Se4Y2Zn in Fd-3m by r²SCAN+rVV10 => bulk modulus B_0 63 GPa